DFT results

DFT-r2SCAN predicts that a potassium substitutional on silicon in beta-silicon nitride (space group P6_3/m) (-3 charge state, K relaxes to an interstitial-like position next to the vacated site) has an interatomic distance between K and the closest of the nitrogen atoms neighboring it or its unrelaxed position of 2.41 angstrom, a d(K–N) for the 2nd closest N neighboring K or its starting site of 2.53 angstrom, a K–N distance (3rd to 4th nearest N among the neighbors of K and of its initial site) of 2.62 angstrom and a potassium–nitrogen separation for the 5th closest N in the combined coordination environment of K and its unrelaxed site of 4.15 angstrom.